DFT results

LC-ωPBE-D3(BJ)/SMD//B3LYP-D4 run on H2O + GeF3(OSiH3) → SiH3(OH) + GeF3(OH) (in water), pure water as a continuum only, non-dissociated solutes at 1 mol/L (remark: checked against only a few measurements) finished: Gibbs free energy of reaction at 25 °C = -5.7 kJ/mol